DFT results

An ordered monolayer of the phosphonic acid C12H27O3P (R-PO(OH)2 → RPO3* + H2, R = dodecyl) on clean W(110) (4.04 molecules per nm², 2 per cell) was studied in rev-vdW-DF2 (remark: this kind of calculation missed its lab check; such changes were mostly too negative), where its work function change upon coating equals -1.71 eV.
An ordered monolayer of the carboxylic acid C13H26O2 (R-COOH → RCOO* + H*, R = dodecyl, H* on a surface anion) on bare α-Al2O3(0001) slab (3.41 molecules per nm², 2 per cell) was studied in rev-vdW-DF2 (remark: this kind of calculation missed its lab check; such changes were mostly too negative), where its work function change upon coating (vacuum level shift, no band bending) equals -0.81 eV.
An ordered monolayer of the carboxylic acid C5H10O2 (R-COOH → RCOO* + ½ H2, R = butyl) on clean Ru(0001) (4.54 molecules per nm², 2 per cell) was studied in BEEF-vdW on rev-vdW-DF2 geometries (remark: this kind of calculation missed its lab check; such changes were mostly too negative), where its work function change upon coating equals -1.41 eV.
An ordered monolayer of the carboxylic acid C13H26O2 (R-COOH → RCOO* + ½ H2, R = dodecyl) on clean Cu(111) (4.55 molecules per nm², 1 per cell) was studied in optB88-vdW on rev-vdW-DF2 geometries (remark: this kind of calculation missed its lab check; such changes were mostly too negative; noisy by about 0.05 eV), where its work function change upon coating equals -0.98 eV.
Within r²SCAN+rVV10 on rev-vdW-DF2 geometries, an ordered monolayer of the thiol C6H5F9S (R-SH → RS* + H*, R = 1H,1H,2H,2H-perfluorohexyl, H* on a surface anion) on bare monoclinic HfO2(-111) (3.44 molecules per nm², 3 per cell) (remark: this kind of calculation missed its lab check; such changes were mostly too negative; protons moved, so the layer isn't quite the equation's product) is found to have a work function change upon coating (vacuum level shift, no band bending) of 0.19 eV.
Within rev-vdW-DF2, an ordered monolayer of the thiol C2H6S (R-SH → RS* + H*, R = ethyl, H* on a surface anion) on bare Cu2O(111) surface (3.23 molecules per nm², 1 per cell) (remark: this kind of calculation missed its lab check; such changes were mostly too negative; a non-stoichiometric surface may be more stable; includes a rearrangement of the surface) is found to have a work function change upon coating (vacuum level shift, no band bending) of -0.81 eV.
Within r²SCAN+rVV10 on rev-vdW-DF2 geometries, an ordered monolayer of the amine C12H27N (R-NH2 → RNH2*, R = dodecyl) on bare monoclinic WO3(001) (3.69 molecules per nm², 2 per cell) (remark: this kind of calculation missed its lab check; such changes were mostly too negative) is found to have a work function change upon coating (vacuum level shift, no band bending) of -1.99 eV.
An ordered monolayer of the amine C8H19N (R-NH2 → RNH2*, R = octyl) on ZrO2(-111) (monoclinic, clean surface) (4.51 molecules per nm², 2 per cell) was studied in rev-vdW-DF2 (remark: this kind of calculation missed its lab check; such changes were mostly too negative), where its work function change upon coating (vacuum level shift, no band bending) equals -2.47 eV.